Calculated properties

crystal & symmetry & case & method & result \\
\hline
tetragonal ordered In$_{0.25}$Ga$_{0.25}$Al$_{0.5}$N & #111 & [100] axis strained uniaxially by +2% & HSE06@PBE & computed E$_g$ (direct) 2.840 eV \\
rhombohedral Cs$_2$ZnSeSO$_6$ & R$\bar{3}$m & R-3m order with 0% unlike pairs & PBE+D3(BJ) & average volume per atom 18 A^3/atom \\
RuPtGeSi & P4mm & - & revTPSS & DOS within ~0.2 eV of E$_F$ 0.395 states/eV per atom; Fermi velocity averaged over the Fermi surface 4.502 10⁵ m/s \\
monoclinic RuO$_4$ & C2/c & at 8 GPa & vdW-DF-C09 & average volume per atom 12 A^3/atom \\